Calculated properties

The (212) face of MnGa3 [P4_2/mnm, #136] was studied in r2SCAN, where its surface formation energy equals 1.1 J/m².

Within r2SCAN, the (11-20) face of dimer-phase Cs3Sb2I9 is found to have a surface formation energy of 0.1 J/m².

The (0001) face of ZrFe6Sn6 [P6/mmm, #191] was studied in r2SCAN, where its surface formation energy equals 1.0 J/m².

The (111) face of Mn3Ir5 [Cmmm, #65] was studied in r2SCAN, where its surface formation energy equals 2.6 J/m².

The (112) face of DyAg2Al2 [P4/nmm, #129] was studied in r2SCAN, where its surface formation energy equals 1.2 J/m².

Within r2SCAN+rVV10, the (103) face of ZrTaP [Pnma, #62] is found to have a surface formation energy of 2.6 J/m².

The (011) face of tau7-Fe2Al3Si3 (non-spin-polarized) was studied in r2SCAN, where its surface formation energy equals 1.7 J/m².

Within r2SCAN, the (411) surface of IrAu8 [I4/mmm] is found to have a surface formation energy of 1.1 J/m².

The (100) surface of AcSb [Fm-3m] was studied in r2SCAN+rVV10, where its surface formation energy equals 0.6 J/m².

Within r2SCAN, the (112) face of scheelite-type NaReO4 is found to have a surface formation energy of 0.2 J/m².

Within r2SCAN, the (102) face of BaYTl2 [P4/mmm, #123] is found to have a surface formation energy of 0.7 J/m².

The (11-20) face of LiAgF2 [R-3m, #166] was studied in r2SCAN, where its surface formation energy equals 0.4 J/m².

The (21-31) face of Sm3FeAlS7 [P6_3, #173] was studied in r2SCAN, where its surface formation energy equals 0.8 J/m².

Within r2SCAN+rVV10, the (0001) face of Au2Sb3 [R-3m, #166] is found to have a surface formation energy of 0.6 J/m².

Within r2SCAN, the (111) face of Zr2MoIn [Fm-3m, #225] is found to have a surface formation energy of 1.9 J/m².

Within r2SCAN, the (30-31) face of ordered Zr0.25Ti0.75 [P6_3/mmc, #194] is found to have a surface formation energy of 2.0 J/m².

The (10-13) surface of CaAuP [P63/mmc] was studied in r2SCAN, where its surface formation energy equals 0.9 J/m².

The (010) face of Ti4Tc3Pt [Pmmm, #47] was studied in r2SCAN, where its surface formation energy equals 2.7 J/m².

The (111) face of Ca2Pt2Ge [C2/c, #15] was studied in r2SCAN, where its surface formation energy equals 1.0 J/m².

Within r2SCAN+rVV10, the (001) face of Tl2ThTe3 [C2/m, #12] (remark: may be polar) is found to have a surface formation energy of 0.6 J/m².

Within r2SCAN, the (110) surface of Cu2Ga2Se3S [C2] is found to have a surface formation energy of 0.5 J/m².

The (010) face of Sc2Rh3Au3 [Pmmm, #47] was studied in r2SCAN, where its surface formation energy equals 1.8 J/m².

Within r2SCAN, the (110) face of Na3SbTe3 [P2_13, #198] is found to have a surface formation energy of 0.2 J/m².

Within r2SCAN, the (130) face of LiPtZn3 [Cmcm, #63] is found to have a surface formation energy of 1.1 J/m².